First-principles data

Formula & System & Functional & Remark & Result \\
\hline
amorphous SiO$_2$ with a surface OH density of 4.1 nm⁻² & reaction O-H* + SiMe2Cl2 → O-SiMe2Cl* + HCl (first ligand exchange), in-plane supercell area of 1.45 nm² & r²SCAN+rVV10 & one patch of a glass that a learned potential made & H-Cl distance at the transition state (a bond that the reaction forms) 2.46 Å; Si-O distance at the transition state (a bond that the reaction forms) 2.05 Å; H-O distance at the transition state (a bond that the reaction forms) 1.52 Å; O-H distance at the transition state (a bond that the reaction breaks, shorter of two) 0.98 Å; O-H distance at the transition state (a bond that the reaction breaks, longer of two) 1.02 Å; Si-Cl distance at the transition state (a bond that the reaction breaks) 2.32 Å \\
OH-terminated α-Al$_2$O$_3$(0001) with a bridging-OH coverage of 15.3 per nm² & reaction O-H* + (O)2TiCl2* → (O)3TiCl* + HCl (later ligand exchange; following O-H* + TiCl4 → O-TiCl3* + HCl and then O-H* + O-TiCl3* → (O)2TiCl2* + HCl; the grafted Ti is bonded to two O and one OH of the surface), A = 1.37 nm² per surface cell & r²SCAN+rVV10 & the saddle covers only part of the step & H-Cl distance at the transition state (a bond that the reaction forms) 1.88 Å; O-H distance at the transition state (a bond that the reaction breaks) 1.05 Å; Ti-Cl distance at the transition state (a bond that the reaction breaks) 3.13 Å; lower bound on the transition state's imaginary frequency 59 cm-1 \\